Task: estimate the PBE+D3(BJ) result for Sb on the Si site in SrSi2 (strontium disilicide) (P4_332) (1 in every 16 substituted) (remark: doubtful: it includes the strain energy of another functional's geometry).
Answer: substitution energy E_sub 0.51 eV

Task: estimate the GGA-PBE result for Br on the S site in Hf2S (dihafnium sulfide) (P6_3/mmc) (1 in every 8 substituted).
Answer: substitution energy E_sub 2.48 eV

Q: What does r²SCAN give for W on the Nb site in NbMoN2 (P-6m2) (1 in every 8 substituted)?
A: The substitution energy E_sub is 1.93 eV.

Task: estimate the GGA-PBE result for Mo on the W site in rhombohedral tungsten disulphide (1 in every 16 substituted) (remark: doubtful: it includes the strain energy of another functional's geometry).
Answer: substitution energy E_sub -0.10 eV

Task: estimate the MACE-MPA-0 (machine-learned potential) result for P on the Ge site in ordered Sn0.5Ge0.5 (P-3m1) (1 in every 18 substituted).
Answer: substitution energy E_sub 0.30 eV

Task: estimate the GGA-PBE result for Hg on the Al site (next to 1 As and 3 P) in ordered AlP0.5As0.5 (R3m) (biaxially strained by +4.5% in the (0001) plane ({111} in cubic notation), substituted fraction 1/14) (remark: doubtful: it includes the strain energy of another functional's geometry).
Answer: substitution energy E_sub 1.93 eV

Task: estimate the GGA-PBE result for Zn on the Ga site in AlGa2As3 (Imm2) (1 in every 10 substituted) (remark: doubtful).
Answer: substitution energy E_sub 0.76 eV

Task: estimate the GGA-PBE result for I on the Te site in K2Te (dipotassium telluride) (Fm-3m) (1 in every 8 substituted) (remark: doubtful).
Answer: substitution energy E_sub 0.59 eV

Q: What does PBE+D3(BJ) give for Bi on the Sn site in ZrSnSe3Te (P3m1) (1 in every 4 substituted)?
A: The substitution energy E_sub is 0.80 eV.

Task: estimate the r2SCAN+D3(BJ) result for As substituting for S in Mo2SSe3 (P3m1) (1 in 4).
Answer: substitution energy E_sub 1.82 eV

Task: estimate the GGA-PBE result for Sn on the Al site in TaRu2Al (P4/mmm) (1 in every 8 substituted).
Answer: substitution energy E_sub 1.90 eV

Q: What does r²SCAN give for Hf on the Nb site (site 2 of 2) in LaYNb2O8 (C2) (1 in every 4 substituted) (remark: doubtful: it includes the strain energy of another functional's geometry)?
A: The substitution energy E_sub is 0.73 eV.